DFT results

Q: What does DFT (r2SCAN) give for Hf6C5N (C2/m)?
A: The C46 is 6.0 GPa.

Task: estimate the DFT (r2SCAN) result for CaFe4B4 (P42/n).
Answer: C16 9.0 GPa

Q: What does DFT (r2SCAN) give for La2Pt2Sn (P4/mbm)?
A: The C11 is 119 GPa, the C12 is 75.1 GPa, the C13 is 76.6 GPa, the C33 is 132 GPa, the C44 is 38.8 GPa and the C66 is 41.0 GPa.

Task: estimate the DFT (r2SCAN) result for Tb2MnGa6 (Fm-3m).
Answer: C11 185 GPa, C12 33.8 GPa and C44 32.1 GPa

Q: What does DFT (r2SCAN) give for Sr2ZnO3 (C2/c)?
A: The C44 is 60.4 GPa, the C55 is 52.8 GPa, the C66 is 39.6 GPa, the C15 is -16.5 GPa, the C25 is -4.5 GPa and the C35 is 7.6 GPa.

Q: What does DFT (r2SCAN) give for barium oxalate (P-1)?
A: The C44 is 30.1 GPa, the C55 is 22.3 GPa, the C66 is 23.6 GPa, the C14 is -7.0 GPa, the C15 is -11.6 GPa and the C16 is -10.4 GPa.

Task: estimate the DFT (r2SCAN) result for SrIrGeSi2 (I4mm).
Answer: C11 159 GPa, C12 74.2 GPa, C13 77.5 GPa, C33 192 GPa, C44 53.7 GPa and C66 55.6 GPa

Q: What does DFT (r2SCAN) give for HfSnO4 (Cmmm)?
A: The C11 is 427 GPa, the C12 is 16.9 GPa, the C13 is 169 GPa, the C22 is 460 GPa, the C23 is 129 GPa and the C33 is 459 GPa.

Q: What does DFT (r2SCAN) give for Cr3FeAs4 (P2/m)?
A: The C11 is 157 GPa, the C12 is 63.6 GPa, the C13 is 71.5 GPa, the C22 is 158 GPa, the C23 is 73.3 GPa and the C33 is 165 GPa.

Q: What does DFT (r2SCAN) give for Ni6CuAl5 (Immm)?
A: The C44 is 138 GPa, the C55 is 24.1 GPa and the C66 is 138 GPa.

Q: What does DFT (r2SCAN) give for YZr5In6 (Immm)?
A: The C44 is 76.6 GPa, the C55 is 46.7 GPa and the C66 is 76.9 GPa.

Task: estimate the DFT (r2SCAN) result for Y4PS3 (I4/mmm).
Answer: C11 235 GPa, C12 29.2 GPa, C13 28.9 GPa, C33 223 GPa, C44 38.4 GPa and C66 38.4 GPa